Task: estimate the PBEsol result for ZrPd4Al3 in R-3m.
Answer: C33 139.6 GPa, C44 49.41 GPa, VRH Poisson's ratio 0.376, longitudinal wave velocity of the polycrystalline aggregate 5.015 km s⁻¹, polycrystalline shear wave velocity 2.236 km s⁻¹ and Debye temperature from elastic constants 302.3 K